{"formula": "monoclinic Co1 Cu1(100) surface", "sg": "No. 12", "case": "12.3 Å film", "xc": "PBE", "surface formation energy [J/m^2]": 1.53}
{"formula": "Sc3AlN4", "sg": "R-3m", "case": "(11-20) surface, 4.7 Å film", "xc": "SCAN", "remark": "doubtful: it includes the strain energy of another functional's geometry", "surface formation energy [J/m^2]": 3.22}
{"formula": "NaNbO3", "sg": "R3c", "case": "(11-20) surface, 5.5 Å film", "xc": "LDA", "remark": "doubtful: it includes the strain energy of another functional's geometry", "surface formation energy [J/m^2]": 0.99}
{"formula": "monoclinic Ge3 Nb1 Si3 Ta2(001) surface", "sg": "No. 5", "case": "6.7 Å film", "xc": "PET-OMat-S (machine-learned potential)", "surface formation energy [J/m^2]": 1.74}
{"formula": "orthorhombic magnesium silicon nitride(010) surface", "case": "12.9 Å film", "xc": "r2SCAN", "remark": "doubtful: it includes the strain energy of another functional's geometry", "surface formation energy [J/m^2]": 2.18}
{"formula": "cubic tantalum metal (Ta)", "sg": "No. 229", "case": "(111)-oriented surface, 9.6 Å film", "xc": "LDA", "surface formation energy [J/m^2]": 3.07, "expt.": "Ta (Im-3m): mean surface energy 2.5 J/m² (at the melting point)"}
{"formula": "InGaZnO4", "sg": "R3m", "case": "(11-20) surface, 4.9 Å film", "xc": "MACE-MPA-0+D3(BJ) (machine-learned potential)", "remark": "doubtful: the cells may differ in a second way, such as a distortion that only some of them made, so their differences needn't come from the stated change", "surface formation energy [J/m^2]": 1.37}
{"formula": "cubic calcium fluoride (CaF2)", "sg": "No. 225", "case": "(111)-oriented surface, 12.6 Å film", "xc": "r2SCAN+D4", "surface formation energy [J/m^2]": 0.55, "expt.": "surface energy 0.45 J/m² ((111) face, 298 K)"}
{"formula": "rock-salt zinc(II) oxide(001) surface", "case": "8.7 Å film", "xc": "PET-OMAD-S (machine-learned potential)", "surface formation energy [J/m^2]": 0.69}
{"formula": "hexagonal manganese bismuth (MnBi)", "sg": "No. 194", "case": "(10-10)-oriented surface, 11.2 Å film", "xc": "PBE", "surface formation energy [J/m^2]": 0.65}
{"formula": "tetragonal Cu1 H2 Li1(110) surface", "sg": "No. 122", "case": "4.5 Å film", "xc": "PBE+D3(BJ)", "remark": "doubtful: it includes the strain energy of another functional's geometry", "surface formation energy [J/m^2]": 0.94}
{"formula": "marcasite FeTe2", "sg": "Pnnm", "case": "(001) surface, 3.8 Å film", "xc": "optB88-vdW", "remark": "doubtful: it includes the strain energy of another functional's geometry", "surface formation energy [J/m^2]": 0.84}